Compound; Symmetry; Method; Remark; B_0 [GPa]
Mg2AlBiO6; R3, #146; PBEsol; -; 148
Cd2MnI5Cl; Cm, #8; rVV10; -; 20
YLu3Ni4Sb4; P-43m; PET-OMat-S (machine-learned potential); -; 91
AuAg4; I4/m, #87; PBEsol; -; 130
Cd5ZnSSe5; R3; PET-MAD-S 1.6 (machine-learned potential); -; 52
Ba2Sb2Se5; P21/c, #14; PBEsol; -; 22
K3Mg2BiO6; C2/m, #12; MACE-MPA-0 (machine-learned potential); -; 74
V3Mo5; Im-3m; PBEsol; -; 255
Cu2NiPt; P4/mmm, #123; EAM (force field); -; 180
BaS3; Cmcm; PET-OMAD-S (machine-learned potential); -; 23
Pb3Si5; I-42m, #121; SevenNet-0 (machine-learned potential); -; 44
CdHg4SeTe4; R3m, #160; PBEsol; -; 43
Ca2IrAgC; P4/mmm, #123; PET-OMat-S (machine-learned potential); -; 74
Sc2Co2MnRuGe4; C222, #21; MACE-MPA-0 (machine-learned potential); not the ground state; 114
Al3GaGeSb2Te; Cm; PBEsol; -; 53
Y4MgAg; P4/mmm, #123; MACE-MPA-0 (machine-learned potential); -; 40